First-principles data

With GGA-PBEsol, we obtain for MgHfTa2O8 (#3) (at the lattice parameters of MgTiTa2O8) a calculated band-gap energy of 3.92 eV.